Simulation summary

With HSE06, we obtain for neutral interstitial O in Zr2O (space group P-31m) (zirconium-rich, 27 atoms/cell) (remark: doubtful: it includes the strain energy of another functional's geometry) a defect formation enthalpy ΔH_f of 1.2 eV. With mBEEF, we obtain for a neutral interstitial O atom in scandium sesquisulfide (Sc2S3) (space group C2/c) (scandium-rich, 30 atoms/cell) (remark: doubtful: it includes the strain energy of another functional's geometry) a defect formation enthalpy ΔH_f of -0.9 eV. Calculations on a neutral O vacancy (2-fold site) in AlNiScO4 (space group Imma) (28-atom supercell, referenced to the pure elements) with r2SCAN (remark: not the ground state) yield a defect formation enthalpy ΔH_f of 6.0 eV. With r2SCAN, we obtain for a neutral Si vacancy (site 5 of 7) in WTi3GeSi7 (space group P2) (36-atom supercell, referenced to the pure elements) a defect formation enthalpy ΔH_f of 2.1 eV. With PET-OMAD-S (machine-learned potential), we obtain for a neutral Sc vacancy (next to 4 In and 8 Sc) in ordered Sc3In0.5Ga0.5 (space group P4/mmm) (32-atom supercell, referenced to the pure elements) a defect formation enthalpy ΔH_f of 1.6 eV. With HSE06, we obtain for a neutral H interstitial in Ba2ScSnO6 (space group Fm-3m) (30-atom cell, from the pure elements) (remark: doubtful: it includes the strain energy of another functional's geometry) a defect formation enthalpy ΔH_f of -2.6 eV. With r2SCAN, we obtain for neutral interstitial O in Ga4CdO7 (space group C2/c) (24-atom supercell, referenced to the pure elements) a defect formation enthalpy ΔH_f of 1.7 eV. Calculations on a neutral interstitial F atom in MoNbSeTe3 (space group P3m1) (24-atom supercell, referenced to the pure elements) with HSE06 (remark: doubtful: it includes the strain energy of another functional's geometry) yield a defect formation enthalpy ΔH_f of -2.0 eV. Calculations on neutral interstitial As in zinc diarsenide (ZnAs2) (space group I4_122) (arsenic-rich, 24 atoms/cell) with HSE06 (remark: doubtful: it includes the strain energy of another functional's geometry) yield a defect formation enthalpy ΔH_f of 2.5 eV. Calculations on a neutral Se vacancy in Ga2SSe2 (space group I4_1md) (30-atom supercell, referenced to the pure elements) with LDA (remark: doubtful: it includes the strain energy of another functional's geometry) yield a defect formation enthalpy ΔH_f of 2.2 eV. With HSE06, we obtain for a neutral Ni vacancy in LaScNiP2 (space group P63mc) (30-atom cell, from the pure elements) (remark: doubtful: it includes the strain energy of another functional's geometry) a defect formation enthalpy ΔH_f of 1.3 eV. With r2SCAN, we obtain for a neutral Hf vacancy (site 1 of 3) in Hf5YN6 (space group C2/m) (36-atom supercell, referenced to the pure elements) (remark: doubtful) a defect formation enthalpy ΔH_f of 1.6 eV. Calculations on a neutral C vacancy (next to 3 Mo and 1 Si) in MoSi2C3 (space group P63mc) (48-atom cell, from the pure elements) with SOGGA yield a defect formation enthalpy ΔH_f of 0.8 eV. With MACE-MPA-0 (machine-learned potential), we obtain for a neutral O vacancy in Rh3CaO4 (space group Pm-3n) (32-atom supercell, referenced to the pure elements) a defect formation enthalpy ΔH_f of 3.4 eV. With PBEsol, we obtain for a neutral Ni vacancy in ScNi2Si (space group P63/mmc) (32-atom cell, from the pure elements) a defect formation enthalpy ΔH_f of 1.6 eV. With HSE06, we obtain for a neutral interstitial H atom in Ag4Mg2Ba (space group I4/mmm) (28-atom supercell, referenced to the pure elements) (remark: doubtful: it includes the strain energy of another functional's geometry) a defect formation enthalpy ΔH_f of 0.2 eV. Calculations on a neutral Pd-on-La antisite in Ga4Pd3IrLa2 (space group P-4m2) (30-atom supercell, referenced to the pure elements) with r2SCAN-L (remark: doubtful: it includes the strain energy of another functional's geometry) yield a defect formation enthalpy ΔH_f of 2.8 eV. Calculations on a neutral Se vacancy in CsLiSeO4 (space group F-43m) (56-atom cell, from the pure elements) with r2SCAN (remark: doubtful: the cell's symmetry or starting geometry may have kept it from a lower structure) yield a defect formation enthalpy ΔH_f of 11.2 eV. Calculations on a neutral Sb vacancy (site 2 of 5) in ordered In0.125Ga0.875As0.375Sb0.625 (space group Pm) (32-atom supercell, referenced to the pure elements) with mBEEF (remark: doubtful: it includes the strain energy of another functional's geometry) yield a defect formation enthalpy ΔH_f of 2.4 eV. With r2SCAN, we obtain for a neutral Cs vacancy in CsKZnSn (space group Ama2) (32-atom cell, from the pure elements) a defect formation enthalpy ΔH_f of 1.0 eV. Calculations on a neutral interstitial H atom in AsP3 (space group R3) (arsenic-rich, 36 atoms/cell) with r2SCAN+rVV10 yield a defect formation enthalpy ΔH_f of 1.0 eV. With r2SCAN+D3(BJ), we obtain for a neutral S vacancy (site 4 of 4) in ordered Hf0.5Zr0.5NbS4 (space group C2/m) (24-atom supercell, referenced to the pure elements) a defect formation enthalpy ΔH_f of 4.1 eV. Calculations on a neutral C interstitial in LaPd2GaGe (space group P4/nmm) (30-atom cell, from the pure elements) with HSE06 (remark: doubtful: it includes the strain energy of another functional's geometry) yield a defect formation enthalpy ΔH_f of 2.7 eV. Calculations on a neutral Si-on-Mg antisite in NiMgSi (space group I4/mmm) (30-atom supercell, referenced to the pure elements) with LDA (remark: doubtful: it includes the strain energy of another functional's geometry) yield a defect formation enthalpy ΔH_f of 0.6 eV.